First-principles data

* NaCl-type yttrium monosulfide, under 1.5 GPa pressure: GGA-PBE density of electronic states g(E) within roughly 0.2 eV on either side of the Fermi level 0.438 states/eV per atom, average band velocity magnitude at E_F 9.117 10⁵ m/s